First-principles data

cesium strontium mercury fluoride (Cs4SrHg3F12) (space group Im-3m, No. 229) was studied in DFT-r2SCAN, where its volume equals 20 Å³ per atom.